{"formula": "CsCuTeO3", "sg": "P21/m", "case": "temperature: 300", "xc": "r²SCAN", "lattice thermal conductivity along the most conductive direction at 300 K (BTE, r2SCAN) [W/m-K]": 0.77, "minimum principal component of κ_ph(300 K) from the BTE at the r²SCAN level [W/m-K]": 0.39, "max-to-min anisotropy ratio of the phonon thermal conductivity at 300 K from r²SCAN BTE calculations": 1.99, "Tr(κ_L)/3 of the isotopically pure material at 300 K (BTE, r2SCAN functional) [W/m-K]": 0.60, "mean fractional phonon linewidth ⟨Γ/ω⟩ at T = 300 K from r²SCAN [%]": 6.9, "relative coherence contribution to the lattice thermal conductivity at 300 K (r2SCAN) [%]": 33}
{"formula": "rhombohedral LaMoN3", "sg": "R3c, #161", "case": "temperature: 300, grain: 50", "xc": "r²SCAN", "lattice thermal conductivity along the most conductive direction at 300 K (BTE, r2SCAN) [W/m-K]": 5.42, "minimum principal component of κ_ph(300 K) from the BTE at the r²SCAN level [W/m-K]": 4.81, "max-to-min anisotropy ratio of the phonon thermal conductivity at 300 K from r²SCAN BTE calculations": 1.13, "Tr(κ_L)/3 of the isotopically pure material at 300 K (BTE, r2SCAN functional) [W/m-K]": 5.24, "mean ratio of phonon line width to phonon frequency at 300 K (DFT-BTE, r2SCAN) [%]": 2.5, "off-diagonal share of the lattice thermal conductivity at 300 K from r2SCAN Boltzmann transport [%]": 9}
{"formula": "tetragonal BaPr2S5Zn", "sg": "I4/mcm, #140", "xc": "r²SCAN", "lattice thermal conductivity along the most conductive direction at 300 K (BTE, r2SCAN) [W/m-K]": 1.39, "cutoff MFP giving half of the total lattice thermal conductivity at 300 K by the BTE with the r2SCAN meta-GGA [nm]": 17.7, "Tr(κ_L)/3 of the isotopically pure material at 300 K (BTE, r2SCAN functional) [W/m-K]": 1.39, "Γ_4ph/Γ_total of heat-carrying phonons at 300 K (r2SCAN, BTE) [%]": 9}
{"formula": "hexagonal BF3La3N3", "sg": "P63/m, #176", "case": "temperature: 300", "xc": "r²SCAN", "lattice thermal conductivity along the most conductive direction at 300 K (BTE, r2SCAN) [W/m-K]": 7.59, "minimum over directions of the r2SCAN lattice thermal conductivity (LTC) at 300 K [W/m-K]": 3.74, "κ_ph anisotropy (most conductive over least conductive direction) at T = 300 K in r2SCAN": 2.0, "Tr(κ_L)/3 of the isotopically pure material at 300 K (BTE, r2SCAN functional) [W/m-K]": 5.04, "off-diagonal share of the lattice thermal conductivity at 300 K from r2SCAN Boltzmann transport [%]": 5, "Γ_4ph/Γ_total of heat-carrying phonons at 300 K (r2SCAN, BTE) [%]": 5}
{"formula": "hexagonal Ba4Br6O", "sg": "P63mc, #186", "case": "temperature: 300", "xc": "r²SCAN+rVV10", "lattice thermal conductivity along the most conductive direction at 300 K (BTE, r2SCAN) [W/m-K]": 0.73, "Tr(κ_L)/3 of the isotopically pure material at 300 K (BTE, r2SCAN functional) [W/m-K]": 0.73, "Γ_4ph/Γ_total of heat-carrying phonons at 300 K (r2SCAN, BTE) [%]": 12, "cutoff MFP giving half of the total lattice thermal conductivity at 300 K by the BTE with the r2SCAN meta-GGA [nm]": 15.4}
{"formula": "Zn2Pt3O8", "sg": "P2/m", "case": "temperature: 300", "xc": "r²SCAN", "lattice thermal conductivity along the most conductive direction at 300 K (BTE, r2SCAN) [W/m-K]": 33.52, "minimum over directions of the r2SCAN lattice thermal conductivity (LTC) at 300 K [W/m-K]": 8.27, "κ_ph anisotropy (most conductive over least conductive direction) at T = 300 K in r2SCAN": 4.1, "Tr(κ_L)/3 of the isotopically pure material at 300 K (BTE, r2SCAN functional) [W/m-K]": 25.15, "mean fractional phonon linewidth ⟨Γ/ω⟩ at T = 300 K from r²SCAN [%]": 0.9, "Γ_4ph/Γ_total of heat-carrying phonons at 300 K (r2SCAN, BTE) [%]": 7}
{"formula": "monoclinic CaS4Sc2", "sg": "P21/m, #11", "case": "temperature: 300", "xc": "r²SCAN", "lattice thermal conductivity along the most conductive direction at 300 K (BTE, r2SCAN) [W/m-K]": 7.93, "Tr(κ_L)/3 of the isotopically pure material at 300 K (BTE, r2SCAN functional) [W/m-K]": 4.79, "Γ_4ph/Γ_total of heat-carrying phonons at 300 K (r2SCAN, BTE) [%]": 6, "cutoff MFP giving half of the total lattice thermal conductivity at 300 K by the BTE with the r2SCAN meta-GGA [nm]": 17.0}
{"formula": "MgHg(CO3)2", "sg": "R-3", "xc": "r²SCAN", "lattice thermal conductivity along the most conductive direction at 300 K (BTE, r2SCAN) [W/m-K]": 4.69, "cutoff MFP giving half of the total lattice thermal conductivity at 300 K by the BTE with the r2SCAN meta-GGA [nm]": 13.8, "Tr(κ_L)/3 of the isotopically pure material at 300 K (BTE, r2SCAN functional) [W/m-K]": 4.34, "Γ_4ph/Γ_total of heat-carrying phonons at 300 K (r2SCAN, BTE) [%]": 11}
{"formula": "Rb2Cd3O4", "sg": "C2/c", "case": "temperature: 300", "xc": "r²SCAN", "lattice thermal conductivity along the most conductive direction at 300 K (BTE, r2SCAN) [W/m-K]": 1.18, "Tr(κ_L)/3 of the isotopically pure material at 300 K (BTE, r2SCAN functional) [W/m-K]": 0.91, "Γ_4ph/Γ_total of heat-carrying phonons at 300 K (r2SCAN, BTE) [%]": 16, "cutoff MFP giving half of the total lattice thermal conductivity at 300 K by the BTE with the r2SCAN meta-GGA [nm]": 3.4}
{"formula": "rhombohedral La6MoO12", "sg": "R-3, #148", "case": "temperature: 300", "xc": "r²SCAN", "lattice thermal conductivity along the most conductive direction at 300 K (BTE, r2SCAN) [W/m-K]": 3.43, "minimum principal component of κ_ph(300 K) from the BTE at the r²SCAN level [W/m-K]": 2.79, "max-to-min anisotropy ratio of the phonon thermal conductivity at 300 K from r²SCAN BTE calculations": 1.23, "Tr(κ_L)/3 of the isotopically pure material at 300 K (BTE, r2SCAN functional) [W/m-K]": 3.00, "mean fractional phonon linewidth ⟨Γ/ω⟩ at T = 300 K from r²SCAN [%]": 3.3, "relative coherence contribution to the lattice thermal conductivity at 300 K (r2SCAN) [%]": 14}
{"formula": "Rb2Se", "sg": "Pnma", "case": "temperature: 300", "xc": "r²SCAN", "lattice thermal conductivity along the most conductive direction at 300 K (BTE, r2SCAN) [W/m-K]": 0.53, "minimum principal component of κ_ph(300 K) from the BTE at the r²SCAN level [W/m-K]": 0.46, "max-to-min anisotropy ratio of the phonon thermal conductivity at 300 K from r²SCAN BTE calculations": 1.15, "Tr(κ_L)/3 of the isotopically pure material at 300 K (BTE, r2SCAN functional) [W/m-K]": 0.49, "mean fractional phonon linewidth ⟨Γ/ω⟩ at T = 300 K from r²SCAN [%]": 7.1, "relative coherence contribution to the lattice thermal conductivity at 300 K (r2SCAN) [%]": 31}
{"formula": "PrVO4", "sg": "I41/amd", "xc": "r²SCAN", "lattice thermal conductivity along the most conductive direction at 300 K (BTE, r2SCAN) [W/m-K]": 11.32, "cutoff MFP giving half of the total lattice thermal conductivity at 300 K by the BTE with the r2SCAN meta-GGA [nm]": 46.5, "Tr(κ_L)/3 of the isotopically pure material at 300 K (BTE, r2SCAN functional) [W/m-K]": 9.31, "Γ_4ph/Γ_total of heat-carrying phonons at 300 K (r2SCAN, BTE) [%]": 8, "κ_ph,a (300 K, r2SCAN BTE) [W/m-K]": 8.30, "phonon thermal conductivity along b at 300 K from r²SCAN Boltzmann transport calculations [W/m-K]": 8.30}